Task: estimate the DFT-r2SCAN result for HfNiRhAu [Pmmm].
Answer: electric field gradient (EFG) Vzz at hafnium nuclei -3.13 ×10²¹ V/m², EFG asymmetry parameter η at the Hf site 0.49, Hf quadrupolar coupling constant CQ (absolute value) 255 MHz and frequency of the uppermost Hf NQR line 53.3 MHz

Q: What does DFT-r2SCAN give for Ir₂Zn₅Ga [Immm, no. 71]?
A: The electric field gradient (EFG) Vzz at iridium nuclei is -11.9 ×10²¹ V/m², the EFG asymmetry parameter η at the Ir site is 0.40, the Ir quadrupolar coupling constant CQ (absolute value) is 236 MHz and the frequency of the uppermost Ir NQR line is 121 MHz.